The (010) surface plane of Ga$_{2}$GeO$_{7}$Si in Cm, no. 8 (12.4 Å thin film) was studied in HSE06@PBE, where its electron affinity equals 4.4 eV.